Relaxed structures from a DFT study of these cases:
- an O vacancy with added N near the interface of amorphous Al2O3 on bixbyite In2O3(001)
- an O vacancy near the interface of amorphous Al2O3 on bixbyite In2O3(001)

They can include metastable forms and reference structures, such as a clean host or a free molecule. Learned potentials proposed many of the starting structures, and made any amorphous part.

A periodic cell (Al44In48NO137, charge +5), relaxed in HSE06:
230
Lattice="10.1571 0 0 0 10.1571 0 0 0 26.5713" pbc="T T T"
O 9.448 3.289 0.042
O 8.793 6.392 0.009
O 6.394 4.076 0.129
O 1.832 4.414 0.182
O 3.789 9.594 0.337
In 2.656 7.911 1.023
In 7.768 2.73 1.149
In 0.142 9.894 1.085
In 2.651 2.802 1.247
In 0.027 4.962 1.152
In 7.583 7.801 1.169
In 5.234 0.611 1.253
In 5.329 5.498 1.291
O 9.256 1.279 2.102
O 1.183 6.473 2.111
O 6.265 9.135 2.134
O 4.135 4.096 2.215
O 3.977 6.854 2.334
O 1.655 9.247 2.426
O 8.671 4.151 2.518
O 6.765 6.386 2.538
O 9.036 8.704 2.485
O 3.61 1.385 2.55
O 6.441 1.77 2.636
O 1.31 3.681 2.667
In 7.774 0.158 3.326
In 2.621 5.282 3.306
In 0.437 7.788 3.638
In 9.931 2.697 3.682
In 5.49 7.801 3.671
In 4.863 2.723 3.754
In 2.627 0.193 4.001
In 7.746 5.248 4.074
O 1.305 1.729 4.838
O 6.395 3.696 4.849
O 9.078 6.824 4.806
O 3.973 8.76 4.76
O 8.706 1.286 4.881
O 3.613 4.163 4.909
O 1.689 6.379 4.86
O 6.757 9.218 4.862
O 6.287 6.46 5.245
O 1.22 9.128 5.207
O 4.069 1.363 5.282
O 9.161 4.043 5.272
In 0.118 0.507 6.199
In 2.65 2.717 6.203
In 7.744 2.704 6.213
In 5.187 4.911 6.217
In 0.132 5.588 6.178
In 2.641 7.793 6.172
In 7.726 7.795 6.182
In 5.201 9.989 6.181
O 6.312 1.363 7.215
O 1.224 4.048 7.207
O 4.063 6.444 7.178
O 9.155 9.133 7.176
O 3.627 9.204 7.542
O 1.683 1.287 7.592
O 6.763 4.114 7.587
O 8.71 6.363 7.557
O 1.319 6.814 7.616
O 6.395 8.766 7.622
O 9.07 1.737 7.669
O 3.992 3.666 7.679
In 7.727 0.167 8.368
In 2.645 5.243 8.354
In 0.47 2.695 8.729
In 5.544 2.692 8.731
In 4.844 7.79 8.672
In 9.931 7.772 8.675
In 2.671 0.155 9.059
In 7.766 5.227 9.054
O 6.382 6.803 9.798
O 4.03 1.708 9.938
O 9.11 3.654 9.948
O 3.596 6.359 9.923
O 1.311 8.721 9.852
O 8.701 9.199 9.917
O 6.762 1.236 10.014
O 1.707 4.128 9.964
O 6.361 4.026 10.34
O 9.179 6.424 10.343
O 4.077 9.116 10.33
O 1.26 1.346 10.369
In 5.179 5.584 11.137
In 2.697 2.695 11.237
In 7.739 2.676 11.245
In 0.168 4.89 11.243
In 2.652 7.763 11.218
In 7.708 7.794 11.159
In 0.125 9.928 11.186
In 5.184 0.476 11.297
O 9.149 1.293 12.24
O 4.127 4.057 12.185
O 6.298 9.116 12.312
O 1.221 6.367 12.405
O 6.754 6.362 12.49
O 9.065 8.734 12.644
O 1.667 9.134 12.613
O 1.425 3.621 12.71
O 3.968 6.808 12.652
O 6.459 1.779 12.826
O 8.856 4.031 12.807
O 3.698 1.272 12.859
In 7.754 0.1 13.383
In 2.73 5.238 13.458
In 10.13 2.505 13.604
In 4.914 2.839 13.715
In 5.506 7.642 13.741
In 0.376 7.725 13.74
In 7.806 5.364 13.948
In 2.677 10.079 14.146
O 3.688 4.033 14.915
O 8.918 6.878 14.865
O 4.309 8.971 14.936
O 1.191 1.41 14.959
O 6.963 9.027 15.048
O 8.793 1.019 15.131
O 6.967 3.573 15.137
O 6.197 6.146 15.175
O 2.256 6.178 15.356
O 1.198 8.863 15.363
O 4.967 1.357 15.859
Al 8.129 2.465 15.937
Al 5.561 9.68 15.905
N 3.698 1.26 15.974
Al 8.045 7.945 16.011
O 9.688 3.382 16.093
Al 0.058 10.145 16.056
Al 6.266 4.802 16.278
Al 1.184 2.406 16.457
Al 3.174 4.923 16.451
Al 1.78 7.246 16.721
O 3.197 1.96 16.814
O 9.227 8.925 16.905
O 1.707 3.972 17.07
O 4.844 4.304 17.166
Al 0.059 4.736 17.283
O 0.184 6.484 17.303
O 0.595 1.048 17.419
O 7.115 7.516 17.431
O 7.398 2.119 17.492
O 7.636 4.868 17.467
O 5.916 9.851 17.551
O 2.987 6.239 17.72
O 1.555 8.516 17.998
Al 9.982 8.04 18.408
Al 7.654 6.29 18.553
Al 6.654 0.875 18.691
Al 7.913 3.375 18.681
Al 4.941 3.482 18.707
Al 6.022 8.354 18.738
O 9.534 4.117 18.843
O 4.352 8.379 19.097
Al 0.818 0.626 19.155
O 5.103 1.793 19.305
Al 2.731 8.759 19.339
Al 3.051 6.008 19.494
O 2.523 0.35 19.602
O 6.464 3.991 19.563
O 6.307 6.681 19.566
O 8.976 6.946 19.567
O 9.859 9.441 19.594
O 3.825 4.342 19.662
O 7.052 9.567 19.66
O 7.784 1.924 19.891
O 0.285 2.026 19.995
Al 0.549 3.774 20.157
O 1.573 5.14 20.152
O 2.193 7.429 20.36
Al 3.925 0.985 20.713
Al 8.447 9.47 20.732
Al 5.9 5.503 20.827
Al 6.384 2.62 20.999
O 4.246 6.241 21.15
Al 9.07 2.102 21.339
Al 8.646 6.644 21.405
O 3.029 2.395 21.502
Al 3.673 4.091 21.47
O 5.506 1.235 21.704
O 7.399 5.502 21.739
Al 1.647 6.234 21.734
O 5.396 3.975 21.787
O 3.643 9.563 21.752
O 9.1 0.443 21.947
O 0.084 3.432 21.868
O 7.919 8.204 21.858
O 7.706 2.876 22.141
Al 3.932 7.774 22.125
O 10.097 6.073 22.194
O 2.373 4.629 22.522
Al 1.633 2.86 22.686
O 2.426 7.349 22.921
O 1.365 1.056 22.954
Al 2.868 0.136 23.165
Al 7.04 4.172 23.221
Al 10.071 0.131 23.444
O 5.214 7.713 23.392
Al 6.923 8.293 23.402
Al 5.688 1.214 23.483
Al 10.12 4.915 23.67
O 0.09 8.639 23.965
O 6.836 10.027 23.976
O 4.035 1.072 24.072
O 6.141 2.76 24.174
O 8.496 4.668 24.23
O 6.174 5.402 24.17
O 0.952 3.421 24.266
O 7.957 7.391 24.463
Al 1.748 7.847 24.581
O 2.499 9.454 24.607
O 0.897 6.078 24.689
O 9.348 1.119 24.753
Al 4.868 6.399 24.864
O 4.042 4.664 25.168
Al 7.504 5.826 25.318
Al 7.839 0.37 25.406
Al 2.377 5.246 25.364
Al 9.453 7.817 25.434
Al 0.277 2.374 25.549
O 3.172 6.924 25.525
Al 5.201 3.34 25.563
Al 3.17 0.593 25.727
O 6.015 6.758 26.276
O 0.884 8.221 26.344
O 8.573 9.187 26.32
O 1.533 1.346 26.381
O 4.162 2.096 26.413
O 6.861 1.204 26.53

A periodic cell (Al44In48NO137, charge +4, net moment 1 μB), relaxed in HSE06:
230
Lattice="10.1571 0 0 0 10.1571 0 0 0 26.5713" pbc="T T T"
O 9.436 3.282 0.036
O 8.771 6.38 0.001
O 6.376 4.069 0.126
O 1.816 4.401 0.174
O 3.777 9.589 0.338
In 2.645 7.903 1.021
In 7.759 2.725 1.148
In 0.134 9.884 1.083
In 2.644 2.797 1.249
In 0.017 4.955 1.151
In 7.577 7.794 1.17
In 5.224 0.605 1.257
In 5.32 5.499 1.288
O 9.253 1.274 2.101
O 1.177 6.466 2.114
O 6.261 9.13 2.138
O 4.129 4.093 2.215
O 3.972 6.853 2.337
O 1.652 9.244 2.428
O 8.667 4.146 2.519
O 6.761 6.379 2.538
O 9.033 8.696 2.486
O 3.607 1.383 2.554
O 6.437 1.766 2.637
O 1.306 3.679 2.666
In 7.776 0.156 3.334
In 2.62 5.278 3.316
In 0.442 7.787 3.648
In 9.934 2.692 3.69
In 5.495 7.797 3.683
In 4.867 2.724 3.762
In 2.633 0.19 4.011
In 7.753 5.248 4.082
O 1.316 1.732 4.845
O 9.085 6.824 4.812
O 3.98 8.759 4.767
O 8.715 1.286 4.883
O 6.405 3.694 4.853
O 3.622 4.163 4.912
O 1.696 6.382 4.868
O 6.765 9.214 4.868
O 6.299 6.46 5.25
O 1.23 9.129 5.214
O 4.081 1.36 5.285
O 9.175 4.047 5.275
In 0.134 0.512 6.217
In 2.666 2.717 6.222
In 7.759 2.708 6.229
In 5.201 4.91 6.234
In 0.143 5.591 6.202
In 2.655 7.794 6.192
In 7.741 7.797 6.202
In 5.215 9.991 6.201
O 6.332 1.366 7.22
O 1.244 4.053 7.222
O 4.079 6.447 7.187
O 9.173 9.135 7.188
O 1.707 1.286 7.598
O 6.786 4.122 7.59
O 8.73 6.371 7.567
O 1.336 6.818 7.631
O 6.413 8.771 7.633
O 3.645 9.205 7.552
O 9.098 1.743 7.67
O 4.017 3.668 7.683
In 7.752 0.174 8.392
In 2.667 5.242 8.385
In 4.867 7.79 8.7
In 9.957 7.784 8.709
In 0.5 2.695 8.756
In 5.572 2.699 8.757
In 2.701 0.163 9.083
In 7.79 5.231 9.075
O 6.41 6.806 9.814
O 4.054 1.716 9.943
O 3.628 6.361 9.934
O 1.34 8.735 9.88
O 8.741 9.217 9.936
O 6.802 1.256 10.013
O 9.136 3.658 9.95
O 1.738 4.122 9.991
O 6.394 4.031 10.343
O 9.21 6.429 10.346
O 4.11 9.124 10.338
O 1.293 1.352 10.369
In 5.21 5.571 11.171
In 2.683 7.774 11.244
In 7.745 7.801 11.182
In 0.164 9.963 11.239
In 5.22 0.497 11.318
In 2.724 2.679 11.296
In 7.784 2.687 11.284
In 0.188 4.885 11.273
O 4.171 4.033 12.223
O 9.229 1.349 12.32
O 6.347 9.123 12.299
O 1.247 6.383 12.404
O 6.796 6.362 12.505
O 4.003 6.796 12.646
O 1.715 9.145 12.65
O 1.425 3.629 12.742
O 9.11 8.758 12.652
O 3.711 1.273 12.835
O 6.49 1.771 12.795
O 8.854 4.074 12.795
In 7.795 0.129 13.39
In 2.753 5.236 13.453
In 5.546 7.652 13.733
In 10.126 2.615 13.777
In 4.945 2.799 13.806
In 0.417 7.739 13.762
In 7.835 5.373 14
In 2.737 10.091 14.194
O 3.668 4.061 14.928
O 8.926 6.935 14.861
O 4.349 8.914 14.91
O 1.24 1.403 15.03
O 6.99 9.082 15.042
O 6.823 3.59 15.09
O 8.809 1.083 15.156
O 6.215 6.192 15.191
O 2.205 6.19 15.348
O 1.211 8.869 15.405
O 5.116 1.371 15.578
O 9.463 3.63 15.836
Al 8.047 2.53 15.888
Al 5.554 9.758 15.859
N 3.82 1.117 15.953
Al 8.057 8.005 16.003
Al 0.08 0.06 16.061
Al 6.189 4.829 16.262
Al 3.122 4.929 16.434
Al 1.654 2.228 16.563
Al 1.732 7.261 16.707
O 3.408 1.923 16.883
O 9.241 8.982 16.909
O 1.649 3.923 16.994
Al 0.002 4.7 17.134
O 4.788 4.354 17.184
O 0.141 6.47 17.28
O 7.145 7.565 17.433
O 0.672 1.065 17.453
O 7.358 2.148 17.462
O 7.547 4.882 17.462
O 5.894 9.864 17.528
O 2.93 6.228 17.722
O 1.536 8.487 18.033
Al 9.955 8.041 18.393
Al 7.641 6.306 18.524
Al 7.857 3.402 18.644
Al 6.641 0.882 18.653
Al 4.872 3.446 18.675
O 9.507 4.085 18.742
Al 6.018 8.38 18.713
Al 0.809 0.614 19.181
O 4.369 8.43 19.154
O 5.106 1.784 19.338
Al 2.73 8.746 19.34
O 6.399 3.989 19.548
Al 2.995 5.955 19.483
O 6.297 6.689 19.548
O 2.504 0.331 19.635
O 3.725 4.264 19.647
O 8.962 6.939 19.564
O 9.845 9.432 19.605
O 7.05 9.586 19.64
O 7.769 1.945 19.861
O 0.269 2.024 20
Al 0.487 3.783 20.098
O 1.489 5.166 20.134
O 2.239 7.419 20.397
Al 3.918 0.952 20.719
Al 8.426 9.467 20.724
Al 5.894 5.476 20.783
Al 6.347 2.591 20.967
O 4.232 6.174 21.12
Al 9.037 2.104 21.316
Al 8.62 6.64 21.387
O 3.027 2.363 21.531
Al 3.663 4.068 21.467
O 5.497 1.203 21.712
O 7.381 5.486 21.72
Al 1.613 6.217 21.73
O 0.044 3.447 21.838
O 5.382 3.951 21.781
O 7.892 8.2 21.849
O 3.623 9.547 21.77
O 9.071 0.445 21.94
O 7.668 2.855 22.126
Al 3.89 7.742 22.067
O 10.066 6.084 22.2
O 2.338 4.612 22.489
Al 1.596 2.851 22.651
O 2.412 7.315 22.926
O 1.337 1.046 22.95
Al 2.849 0.135 23.165
Al 7.007 4.157 23.195
Al 10.043 0.124 23.433
O 5.183 7.686 23.357
Al 6.89 8.277 23.387
Al 5.672 1.201 23.482
Al 10.089 4.905 23.654
O 0.07 8.632 23.96
O 6.812 10.008 23.982
O 4.021 1.057 24.084
O 6.124 2.746 24.175
O 0.92 3.408 24.242
O 8.467 4.655 24.216
O 6.15 5.385 24.161
O 7.931 7.382 24.454
Al 1.731 7.838 24.572
O 2.475 9.448 24.608
O 0.87 6.064 24.686
O 9.327 1.106 24.753
Al 4.843 6.391 24.84
O 4.014 4.653 25.147
Al 7.479 5.814 25.304
Al 7.82 0.355 25.405
Al 2.353 5.239 25.357
Al 9.433 7.804 25.423
Al 0.261 2.366 25.538
O 3.151 6.915 25.527
Al 5.182 3.337 25.555
Al 3.157 0.585 25.725
O 5.99 6.747 26.262
O 0.865 8.209 26.343
O 8.557 9.172 26.318
O 1.519 1.342 26.377
O 4.15 2.092 26.416
O 6.853 1.192 26.536

A periodic cell (Al44In48NO137, charge +4, net moment 1 μB), relaxed in HSE06:
230
Lattice="10.1571 0 0 0 10.1571 0 0 0 26.5713" pbc="T T T"
O 9.445 3.287 0.034
O 6.39 4.059 0.14
O 1.834 4.42 0.174
O 3.791 9.575 0.331
In 2.65 7.891 1.012
In 0.03 4.955 1.149
In 0.144 9.882 1.083
In 7.77 2.721 1.153
In 2.655 2.802 1.244
In 7.584 7.79 1.161
In 5.232 0.599 1.254
In 5.333 5.487 1.293
O 9.258 1.27 2.091
O 1.183 6.466 2.108
O 6.267 9.123 2.125
O 4.136 4.085 2.214
O 3.977 6.842 2.323
O 1.658 9.235 2.415
O 3.608 1.375 2.543
O 8.674 4.144 2.513
O 6.771 6.377 2.533
O 9.039 8.692 2.477
O 6.441 1.756 2.633
O 1.308 3.675 2.656
In 7.776 0.146 3.326
In 2.623 5.271 3.309
In 0.439 7.776 3.642
In 9.934 2.687 3.682
In 5.494 7.789 3.67
In 4.862 2.709 3.757
In 2.629 0.179 3.999
In 7.748 5.237 4.076
O 3.972 8.742 4.75
O 1.309 1.718 4.825
O 6.398 3.687 4.835
O 9.079 6.81 4.799
O 8.711 1.276 4.867
O 3.612 4.148 4.902
O 1.688 6.366 4.858
O 6.759 9.201 4.851
O 6.286 6.448 5.237
O 1.225 9.115 5.197
O 4.067 1.346 5.272
O 9.168 4.032 5.265
In 0.122 0.494 6.199
In 2.65 2.703 6.21
In 7.746 2.693 6.212
In 5.186 4.899 6.222
In 0.132 5.573 6.19
In 2.643 7.775 6.18
In 7.728 7.781 6.186
In 5.2 9.972 6.182
O 6.317 1.35 7.179
O 1.226 4.034 7.217
O 4.059 6.429 7.177
O 9.162 9.113 7.161
O 8.709 6.348 7.546
O 3.628 9.186 7.531
O 1.687 1.266 7.572
O 9.08 1.721 7.649
O 6.764 4.105 7.566
O 1.318 6.796 7.615
O 6.391 8.749 7.61
O 3.992 3.657 7.665
In 7.733 0.152 8.358
In 2.642 5.22 8.382
In 0.475 2.671 8.742
In 5.544 2.675 8.721
In 9.932 7.749 8.69
In 4.846 7.771 8.685
In 2.678 0.138 9.058
In 7.76 5.218 9.055
O 6.38 6.787 9.8
O 4.022 1.694 9.898
O 9.104 3.649 9.909
O 3.601 6.34 9.922
O 1.323 8.69 9.861
O 8.708 9.17 9.891
O 6.765 1.233 9.952
O 1.698 4.099 10
O 1.275 1.312 10.329
O 6.352 4.022 10.306
O 9.183 6.404 10.338
O 4.082 9.096 10.319
In 7.74 2.678 11.222
In 5.174 5.551 11.161
In 2.666 7.741 11.239
In 7.715 7.781 11.162
In 0.133 9.909 11.181
In 5.193 0.481 11.268
In 2.689 2.641 11.272
In 0.144 4.847 11.278
O 9.162 1.288 12.122
O 4.112 4.013 12.18
O 6.315 9.107 12.278
O 1.231 6.324 12.401
O 6.763 6.348 12.489
O 9.082 8.728 12.628
O 1.683 9.122 12.642
O 6.415 1.786 12.69
O 3.974 6.775 12.654
O 3.679 1.248 12.773
O 1.399 3.498 12.802
O 8.855 4.054 12.775
In 7.746 0.141 13.331
In 2.728 5.171 13.456
In 10.049 2.412 13.67
In 5.527 7.644 13.732
In 0.396 7.718 13.723
In 4.921 2.764 13.757
In 7.842 5.4 13.963
In 2.763 10.078 14.147
O 8.57 1.388 14.801
O 3.779 4.065 14.899
O 8.96 6.923 14.887
O 4.399 8.951 14.892
O 1.117 1.109 15.137
O 6.974 3.734 15.131
O 7.046 9.141 15.059
O 6.244 6.274 15.212
O 2.172 5.98 15.365
O 1.443 8.575 15.397
O 5.065 1.409 15.559
N 3.716 1.151 15.846
Al 5.592 9.827 15.838
Al 8.105 2.602 15.913
Al 8.106 8.054 15.999
O 9.737 3.379 16.156
Al 6.253 4.905 16.274
Al 3.185 4.837 16.444
Al 1.328 2.304 16.52
Al 0.668 9.819 16.452
Al 1.819 7.172 16.641
O 3.22 1.975 16.683
O 9.371 8.917 16.921
O 1.76 3.914 17.171
O 4.864 4.34 17.175
Al 0.139 4.695 17.311
O 0.268 6.459 17.396
O 7.203 7.609 17.44
O 7.391 2.181 17.477
O 7.625 4.913 17.484
O 5.917 9.905 17.52
O 0.724 1.04 17.6
O 3.028 6.253 17.681
O 1.581 8.631 17.871
Al 7.67 6.341 18.533
Al 10.042 7.994 18.462
Al 6.675 0.912 18.649
Al 7.911 3.422 18.67
Al 4.941 3.48 18.68
Al 6.042 8.411 18.682
O 9.536 4.136 18.88
O 4.38 8.43 19.098
Al 0.844 0.662 19.313
O 5.124 1.814 19.336
Al 2.754 8.788 19.27
Al 3.054 6.017 19.449
O 6.301 6.71 19.525
O 6.456 4.008 19.567
O 8.977 6.959 19.589
O 7.082 9.606 19.63
O 2.543 0.343 19.682
O 3.859 4.371 19.658
O 9.917 9.42 19.653
O 7.8 1.956 19.883
O 0.294 2.063 20.12
Al 0.521 3.817 20.207
O 1.613 5.122 20.172
O 2.106 7.441 20.211
Al 3.958 0.986 20.729
Al 8.451 9.487 20.727
Al 5.88 5.517 20.771
Al 6.369 2.638 20.968
O 4.222 6.296 21.116
Al 9.046 2.131 21.367
Al 8.624 6.666 21.398
O 3.04 2.406 21.514
Al 3.662 4.109 21.456
O 5.521 1.25 21.717
O 7.364 5.538 21.729
Al 1.646 6.271 21.685
O 5.383 4.005 21.787
O 3.69 9.568 21.782
O 0.066 3.491 21.947
O 7.904 8.23 21.857
O 9.084 0.464 21.958
O 7.681 2.905 22.131
O 10.096 6.101 22.148
Al 3.968 7.794 22.143
O 2.38 4.652 22.535
Al 1.655 2.865 22.698
O 1.37 1.057 22.949
O 2.414 7.394 22.857
Al 2.874 0.135 23.167
Al 7.014 4.196 23.196
Al 10.071 0.137 23.439
O 5.223 7.709 23.413
Al 6.925 8.302 23.404
Al 5.691 1.223 23.488
Al 10.123 4.892 23.596
O 0.089 8.644 23.955
O 6.837 10.032 23.982
O 4.035 1.072 24.081
O 6.141 2.766 24.176
O 8.501 4.677 24.192
O 6.173 5.403 24.182
O 0.999 3.425 24.29
O 7.961 7.394 24.457
O 0.892 6.07 24.637
Al 1.747 7.834 24.552
O 2.498 9.446 24.604
O 9.355 1.126 24.752
Al 4.865 6.386 24.876
O 4.042 4.646 25.173
Al 2.358 5.207 25.316
Al 7.52 5.824 25.3
Al 7.846 0.372 25.407
Al 9.46 7.811 25.422
O 3.161 6.903 25.48
Al 0.289 2.376 25.553
Al 5.203 3.329 25.57
Al 3.171 0.581 25.729
O 6.017 6.752 26.281
O 0.888 8.203 26.329
O 8.582 9.183 26.312
O 1.536 1.337 26.383
O 4.164 2.082 26.417
O 6.863 1.198 26.529
O 8.798 6.386 26.568

A periodic cell (Al44In48NO137, charge +3), relaxed in HSE06:
230
Lattice="10.1571 0 0 0 10.1571 0 0 0 26.5713" pbc="T T T"
O 9.447 3.253 0.028
O 6.37 4.039 0.123
O 1.823 4.389 0.172
O 3.776 9.568 0.344
In 2.64 7.88 1.008
In 7.762 2.703 1.136
In 0.017 4.936 1.138
In 0.13 9.858 1.072
In 2.645 2.781 1.24
In 7.573 7.769 1.152
In 5.224 0.593 1.254
In 5.312 5.484 1.268
O 9.255 1.254 2.099
O 1.167 6.449 2.116
O 6.261 9.112 2.129
O 4.123 4.085 2.212
O 3.967 6.84 2.33
O 1.648 9.229 2.425
O 8.661 4.132 2.512
O 6.751 6.365 2.526
O 9.026 8.677 2.478
O 3.604 1.373 2.555
O 6.433 1.756 2.636
O 1.302 3.664 2.66
In 7.774 0.145 3.33
In 2.61 5.27 3.315
In 0.437 7.781 3.647
In 9.924 2.689 3.688
In 5.485 7.794 3.676
In 4.862 2.721 3.761
In 2.62 0.189 4.011
In 7.746 5.248 4.076
O 1.307 1.736 4.845
O 9.072 6.829 4.814
O 3.97 8.76 4.764
O 8.703 1.292 4.881
O 6.394 3.701 4.852
O 3.615 4.166 4.91
O 1.688 6.386 4.869
O 6.753 9.217 4.864
O 6.289 6.465 5.244
O 1.215 9.135 5.213
O 4.067 1.366 5.285
O 9.166 4.055 5.273
In 0.122 0.524 6.224
In 2.654 2.729 6.229
In 7.746 2.721 6.234
In 5.188 4.923 6.239
In 0.127 5.604 6.212
In 2.641 7.805 6.2
In 7.726 7.808 6.209
In 5.202 10.001 6.205
O 6.315 1.385 7.22
O 1.234 4.072 7.222
O 4.068 6.465 7.196
O 9.154 9.153 7.19
O 1.689 1.307 7.598
O 6.774 4.145 7.594
O 8.713 6.389 7.573
O 1.317 6.837 7.636
O 6.394 8.788 7.632
O 3.625 9.226 7.552
O 9.085 1.763 7.669
O 4.004 3.69 7.681
In 7.731 0.2 8.402
In 2.655 5.266 8.401
In 4.845 7.818 8.719
In 9.938 7.809 8.726
In 0.477 2.727 8.767
In 5.561 2.73 8.772
In 2.679 0.19 9.094
In 7.764 5.266 9.095
O 6.391 6.845 9.829
O 4.029 1.756 9.94
O 1.315 8.772 9.881
O 8.716 9.25 9.938
O 6.784 1.303 10.013
O 9.111 3.695 9.952
O 1.712 4.161 9.992
O 3.609 6.396 9.953
O 4.088 9.161 10.339
O 1.267 1.392 10.362
O 6.367 4.077 10.356
O 9.186 6.47 10.356
In 5.197 5.623 11.219
In 7.715 7.848 11.211
In 5.197 0.542 11.329
In 2.701 2.72 11.308
In 7.763 2.737 11.317
In 0.158 4.925 11.296
In 2.658 7.813 11.266
In 0.127 10.02 11.252
O 9.203 1.41 12.345
O 4.147 4.08 12.25
O 6.315 9.172 12.309
O 1.216 6.431 12.433
O 6.768 6.428 12.536
O 1.674 9.195 12.627
O 1.387 3.68 12.725
O 3.982 6.851 12.677
O 9.067 8.828 12.655
O 3.668 1.307 12.799
O 6.454 1.815 12.794
O 8.822 4.143 12.798
In 7.748 0.188 13.436
In 2.729 5.267 13.476
In 10.115 2.684 13.826
In 4.895 2.814 13.845
In 5.512 7.744 13.795
In 0.369 7.808 13.77
In 7.81 5.434 14.04
In 2.693 10.154 14.176
O 3.524 3.976 14.944
O 8.849 7.062 14.86
O 4.265 9.015 14.924
O 1.287 1.457 14.995
O 6.788 3.652 15.088
O 6.87 9.202 15.086
O 8.833 1.151 15.164
O 6.145 6.233 15.198
O 2.263 6.223 15.36
O 1.197 8.918 15.381
O 5.04 1.513 15.548
O 9.395 3.737 15.758
Al 8.016 2.589 15.874
Al 8.01 8.163 16.011
Al 5.361 9.938 15.962
Al 0.137 0.143 16.06
N 3.854 1.131 16.311
Al 6.176 4.887 16.288
Al 3.118 4.92 16.442
Al 2.024 2.168 16.522
Al 1.751 7.237 16.724
O 1.652 3.883 16.927
O 9.262 9.068 16.911
Al 0.031 4.667 17.098
O 4.777 4.422 17.18
O 0.151 6.46 17.25
O 0.882 1.067 17.413
O 3.613 2.096 17.37
O 7.355 2.164 17.445
O 7.192 7.591 17.439
O 7.548 4.902 17.457
O 5.981 9.867 17.559
O 2.925 6.208 17.75
O 1.573 8.46 18.034
Al 9.974 8.065 18.36
Al 4.708 3.22 18.512
Al 7.698 6.321 18.499
Al 7.825 3.424 18.628
Al 6.73 0.864 18.672
O 9.504 4.072 18.712
Al 6.076 8.385 18.73
Al 0.897 0.616 19.141
O 4.441 8.464 19.225
Al 2.777 8.703 19.334
O 5.203 1.703 19.436
O 6.337 3.931 19.498
Al 3.025 5.851 19.483
O 6.357 6.673 19.539
O 3.668 4.106 19.602
O 9.008 6.954 19.554
O 9.912 9.439 19.586
O 2.553 0.276 19.66
O 7.132 9.563 19.656
O 7.825 1.939 19.83
O 0.316 2.003 19.977
Al 0.492 3.759 20.058
O 1.468 5.165 20.11
O 2.336 7.383 20.429
Al 3.982 0.859 20.729
Al 5.929 5.375 20.688
Al 8.505 9.42 20.72
Al 6.334 2.52 20.917
O 4.256 6.058 21.033
Al 9.05 2.075 21.282
Al 3.694 3.971 21.425
Al 8.63 6.598 21.358
O 3.072 2.267 21.57
O 5.539 1.124 21.746
O 7.399 5.429 21.673
Al 1.627 6.157 21.713
O 0.055 3.416 21.817
O 5.406 3.885 21.774
O 7.938 8.163 21.848
O 3.643 9.492 21.792
O 9.11 0.418 21.931
Al 3.881 7.671 21.975
O 7.669 2.799 22.096
O 10.076 6.05 22.187
O 2.361 4.545 22.435
Al 1.612 2.808 22.627
O 2.445 7.23 22.922
O 1.353 1.016 22.975
Al 6.998 4.106 23.146
Al 2.877 0.113 23.162
O 5.193 7.616 23.295
Al 10.059 0.093 23.428
Al 6.896 8.229 23.356
Al 5.697 1.155 23.493
Al 10.086 4.864 23.625
O 0.086 8.596 23.951
O 6.824 9.95 23.994
O 4.047 1.014 24.109
O 6.152 5.33 24.145
O 6.147 2.7 24.183
O 0.934 3.384 24.228
O 8.466 4.61 24.189
O 7.937 7.339 24.439
Al 1.75 7.8 24.543
O 2.486 9.411 24.599
O 0.861 6.031 24.674
O 9.336 1.067 24.756
Al 4.843 6.354 24.792
O 4.007 4.616 25.118
Al 2.35 5.207 25.338
Al 7.483 5.77 25.275
Al 7.829 0.312 25.401
Al 9.446 7.757 25.404
Al 0.268 2.339 25.519
Al 5.186 3.314 25.534
O 3.154 6.879 25.516
Al 3.163 0.553 25.718
O 5.985 6.715 26.234
O 0.869 8.178 26.339
O 8.567 9.127 26.308
O 1.527 1.32 26.37
O 4.158 2.073 26.421
O 6.873 1.148 26.545
O 8.77 6.341 26.561
